LAK on r2SCAN geometries gives a Zn atom (bonded to 5 O and 1 H; to 6 O without the defect; 1.98 Å from the defect) at interstitial H (charge -1; as H on metal; nearest metals In at 1.8 Å, Zn at 2.0 Å, Ga at 2.7 Å, In at 2.8 Å and Zn at 2.9 Å) in amorphous In-Ga-Zn-O (In:Ga:Zn = 3:1:2) (remark: such values missed their lab check; a learned potential made the glass; usually not the lowest form at this charge; includes a lasting rearrangement of the glass) a quadrupole coupling C_Q of ⁶⁷Zn of 15.2 MHz.

HSE06 on r2SCAN geometries predicts that a Zn atom (neighbours O at 1.87, 1.94, 1.97 and 2.03 Å; nearest metal Zn at 2.77 Å; 3.44 Å from the defect) at an O vacancy (charge +2; the missing O was bonded to 1 In and 3 Zn; nearest metals Zn at 1.9 Å, Zn at 2.1 Å, In at 2.5 Å, Zn at 2.6 Å and Zn at 3.1 Å) in amorphous In-Ga-Zn oxide (In:Ga:Zn = 2:1:3) (remark: such values missed their lab check; a learned potential made the glass) has a quadrupole coupling C_Q of ⁶⁷Zn of -17.7 MHz and a field-gradient asymmetry η of 0.31.

HSE06 on r2SCAN geometries predicts that a Zn atom (bonded to 4 O at 1.96 to 2.07 Å) in amorphous oxide of In and Zn in the atomic ratio 1:5 (quenched structure 5, no defects) (remark: such values missed their lab check; a learned potential made the glass) has a quadrupole coupling C_Q of ⁶⁷Zn of 16.9 MHz.

r²SCAN gives a Zn atom (with a share of the trapped electrons; neighbours O at 1.89 and 1.99 Å; nearest metal Zn at 2.41 Å; 4.13 Å from the defect) at interstitial H (charge -1; as a hydroxyl; nearest metals Ga at 2.4 Å, Ga at 2.6 Å, Zn at 2.6 Å, Zn at 2.8 Å and Zn at 3.0 Å) in amorphous oxide of Ga and Zn in the atomic ratio 1:2 (remark: such values missed their lab check; a learned potential made the glass; metals trap two of the electrons, and in HSE06 such forms are almost never as stable as charge +1) a quadrupole coupling C_Q of ⁶⁷Zn of 47.6 MHz and a field-gradient asymmetry η of 0.41.

r²SCAN gives a Zn atom (bonded to 4 O; 3.94 Å from the defect) at an O vacancy holding one H (charge +1; as H on metal; the missing O was bonded to 2 In and 1 Zn; nearest metals Zn at 1.8 Å, In at 2.1 Å, In at 2.6 Å, In at 3.7 Å and Zn at 3.8 Å) in amorphous oxide of In and Zn in the atomic ratio 2:1 (remark: such values missed their lab check; a learned potential made the glass; includes a lasting rearrangement of the glass) a quadrupole coupling C_Q of ⁶⁷Zn of 33.3 MHz and a field-gradient asymmetry η of 0.50.

LAK on r2SCAN geometries predicts that a Zn atom (bonded to 4 O; to 5 O without the defect; 3.81 Å from the defect) at interstitial H (charge +1; as a hydroxyl; nearest metals Zn at 2.2 Å, In at 2.6 Å, In at 2.7 Å, In at 2.7 Å and In at 2.9 Å) in amorphous oxide of In and Zn in the atomic ratio 1:1 (remark: such values missed their lab check; a learned potential made the glass) has a quadrupole coupling C_Q of ⁶⁷Zn of 19.4 MHz.

HSE06 on r2SCAN geometries predicts that a Zn atom (bonded to 4 O; 3.52 Å from the defect) at an O vacancy (charge +2; the missing O was bonded to 2 Ga and 1 Zn; nearest metals Zn at 2.2 Å, Ga at 2.7 Å, Ga at 3.3 Å, Ga at 3.5 Å and Zn at 3.5 Å) in amorphous Ga-Zn oxide (Ga:Zn = 2:1) (remark: such values missed their lab check; a learned potential made the glass) has a quadrupole coupling C_Q of ⁶⁷Zn of -11.0 MHz.

LAK on r2SCAN geometries predicts that a Zn atom (bonded to 4 O; 2.91 Å from the defect) at interstitial H (charge -1; as H on metal; nearest metals Ga at 1.6 Å, Zn at 2.2 Å, Ga at 2.5 Å, Zn at 2.9 Å and Zn at 3.0 Å) in amorphous oxide of Ga and Zn in the atomic ratio 1:1 (remark: such values missed their lab check; a learned potential made the glass; usually not the lowest form at this charge) has a quadrupole coupling C_Q of ⁶⁷Zn of 24.5 MHz.

HSE06 on r2SCAN geometries gives a Zn atom (bonded to 5 O at 1.97 to 2.35 Å) in amorphous In-Zn oxide (In:Zn = 1:2) (defect-free, quenched sample 3) (remark: such values missed their lab check; a learned potential made the glass) a quadrupole coupling C_Q of ⁶⁷Zn of 25.2 MHz.

HSE06 on r2SCAN geometries predicts that a Zn atom (with a share of the trapped electrons; neighbours O at 1.97, 1.98 and 2.06 Å; nearest metal In at 2.60 Å; 1.74 Å from the defect) at an O vacancy (charge 0; the missing O was bonded to 1 In and 2 Zn; nearest metals In at 1.3 Å, Zn at 1.7 Å, Zn at 2.7 Å, Zn at 2.8 Å and Zn at 3.2 Å) in amorphous In-Ga-Zn-O (In:Ga:Zn = 5:1:6) (remark: such values missed their lab check; a learned potential made the glass; includes a lasting rearrangement of the glass) has a quadrupole coupling C_Q of ⁶⁷Zn of 6.5 MHz and a field-gradient asymmetry η of 0.57.

r²SCAN predicts that a Zn atom (bonded to 4 O; 2.63 Å from the defect) at interstitial H (charge -1; as a hydroxyl; nearest metals Zn at 2.5 Å, Zn at 2.5 Å, Zn at 2.6 Å, Zn at 2.6 Å and Zn at 2.9 Å) in amorphous Ga-Zn oxide (Ga:Zn = 1:5) (remark: such values missed their lab check; a learned potential made the glass; it may ionize in a larger cell; metals trap two of the electrons, and in HSE06 such forms are almost never as stable as charge +1; includes a lasting rearrangement of the glass) has a quadrupole coupling C_Q of ⁶⁷Zn of 25.0 MHz and a field-gradient asymmetry η of 0.43.

HSE06 on r2SCAN geometries gives a Zn atom (bonded to 4 O at 1.88 to 2.08 Å) in amorphous In-Ga-Zn-O (In:Ga:Zn = 2:3:1) (quenched structure 8, no defects) (remark: such values missed their lab check; a learned potential made the glass) a quadrupole coupling C_Q of ⁶⁷Zn of 23.6 MHz.

HSE06 on r2SCAN geometries predicts that a Zn atom (bonded to 4 O at 1.92 to 2.09 Å) in amorphous In-Zn oxide (In:Zn = 5:1) (defect-free, quenched sample 3) (remark: such values missed their lab check; a learned potential made the glass) has a quadrupole coupling C_Q of ⁶⁷Zn of 23.6 MHz.

HSE06 on r2SCAN geometries predicts that a Zn atom (bonded to 4 O; 3.83 Å from the defect) at interstitial H (charge -1; as H on metal; nearest metals Zn at 1.6 Å, In at 1.9 Å, Ga at 2.5 Å, Ga at 3.0 Å and Ga at 3.4 Å) in amorphous In-Ga-Zn-O (In:Ga:Zn = 1:1:2) (remark: such values missed their lab check; a learned potential made the glass; usually not the lowest form at this charge; includes a lasting rearrangement of the glass) has a quadrupole coupling C_Q of ⁶⁷Zn of -9.5 MHz.

HSE06 on r2SCAN geometries predicts that a Zn atom (bonded to 4 O at 1.89 to 2.03 Å) in amorphous In-Ga-Zn-O (In:Ga:Zn = 3:1:1) (quenched structure 6, no defects) (remark: such values missed their lab check; a learned potential made the glass) has a quadrupole coupling C_Q of ⁶⁷Zn of 28.5 MHz.

LAK on r2SCAN geometries gives a Zn atom (bonded to 4 O; 2.49 Å from the defect) at interstitial H (charge +1; as a hydroxyl; nearest metals Zn at 2.4 Å, Zn at 2.4 Å, Zn at 2.5 Å, Zn at 2.5 Å and In at 3.0 Å) in amorphous oxide of In and Zn in the atomic ratio 1:3 (remark: such values missed their lab check; a learned potential made the glass; includes a lasting rearrangement of the glass) a quadrupole coupling C_Q of ⁶⁷Zn of -18.1 MHz.

LAK on r2SCAN geometries gives a Zn atom (bonded to 4 O; 3.20 Å from the defect) at two interstitial H from a split H2 (charge 0; as one H on metal and a hydroxyl; the metals nearest to either H are Zn at 1.7 Å, Zn at 1.8 Å, Ga at 2.3 Å, Zn at 2.5 Å and In at 2.7 Å) in amorphous In-Ga-Zn-O (In:Ga:Zn = 1:3:6) (remark: such values missed their lab check; a learned potential made the glass; the sign means little, as η is near 1) a quadrupole coupling C_Q of ⁶⁷Zn of -14.7 MHz.

r²SCAN predicts that a Zn atom (bonded to 5 O at 1.93 to 2.14 Å) in amorphous In-Ga-Zn-O (In:Ga:Zn = 2:1:2) (quenched structure 5, no defects) (remark: such values missed their lab check; a learned potential made the glass) has a quadrupole coupling C_Q of ⁶⁷Zn of -11.8 MHz and a field-gradient asymmetry η of 0.80.

r²SCAN predicts that a Zn atom (bonded to 4 O; 2.91 Å from the defect) (the lower in coupling of 2 such) at an O vacancy with one H 3.6 Å away (charge -1; as H on metal; the missing O was bonded to 2 In and 1 Zn; the metals nearest to the vacant site are Zn at 1.4 Å, Ga at 1.5 Å, In at 2.4 Å, Zn at 2.9 Å and Zn at 3.5 Å) in a-InGaZnO4 cooled at a rate of 3 × 10¹² K/s (remark: such values missed their lab check; a learned potential made the glass; metals trap two of the electrons, and in HSE06 such forms are almost never as stable as charge +1) has a quadrupole coupling C_Q of ⁶⁷Zn of 27.4 MHz and a field-gradient asymmetry η of 0.84.

HSE06 on r2SCAN geometries gives a Zn atom (neighbours O at 1.94, 1.94 and 1.98 Å; H at 1.62 Å; nearest metal Zn at 2.85 Å; 1.62 Å from the defect) at an O vacancy holding one H (charge -1; as H on metal; the missing O was bonded to 2 In and 2 Zn; nearest metals In at 1.7 Å, In at 2.0 Å, Zn at 2.3 Å, Zn at 2.9 Å and Ga at 3.6 Å) in amorphous In-Ga-Zn-O (In:Ga:Zn = 5:1:3) (remark: such values missed their lab check; a learned potential made the glass; it may ionize in a larger cell; metals trap two of the electrons, and in HSE06 such forms are almost never as stable as charge +1) a quadrupole coupling C_Q of ⁶⁷Zn of 21.2 MHz and a field-gradient asymmetry η of 0.81.

r²SCAN gives a Zn atom (bonded to 4 O; 2.86 Å from the defect) at an O vacancy with one H 4.2 Å away (charge -1; as H on metal; the missing O was bonded to 4 Zn; the metals nearest to the vacant site are Zn at 1.5 Å, Zn at 1.7 Å, In at 2.1 Å, Zn at 2.7 Å and Zn at 3.3 Å) in amorphous In-Ga-Zn-O (In:Ga:Zn = 1:1:4) (remark: such values missed their lab check; a learned potential made the glass; it may ionize in a larger cell; metals trap two of the electrons, and in HSE06 such forms are almost never as stable as charge +1; the sign means little, as η is near 1) a quadrupole coupling C_Q of ⁶⁷Zn of 23.8 MHz and a field-gradient asymmetry η of 0.93.

HSE06 on r2SCAN geometries gives a Zn atom (bonded to 4 O; 3.66 Å from the defect) at an O vacancy holding one H (charge -1; as H on metal; the missing O was bonded to 2 Ga and 1 Zn; nearest metals Ga at 1.5 Å, Ga at 1.6 Å, Zn at 2.0 Å, Ga at 3.5 Å and Zn at 3.5 Å) in amorphous In-Ga-Zn-O (In:Ga:Zn = 1:3:2) (remark: such values missed their lab check; a learned potential made the glass; metals trap two of the electrons, and in HSE06 such forms are almost never as stable as charge +1) a quadrupole coupling C_Q of ⁶⁷Zn of -26.8 MHz.

LAK on r2SCAN geometries gives a Zn atom (bonded to 4 O; 3.98 Å from the defect) at an O vacancy (charge +2; the missing O was bonded to 1 In and 2 Ga; nearest metals In at 2.3 Å, Ga at 2.3 Å, Ga at 2.4 Å, In at 2.9 Å and In at 3.4 Å) in amorphous In-Ga-Zn-O (In:Ga:Zn = 3:2:1) (remark: such values missed their lab check; a learned potential made the glass; includes a lasting rearrangement of the glass) a quadrupole coupling C_Q of ⁶⁷Zn of 26.2 MHz.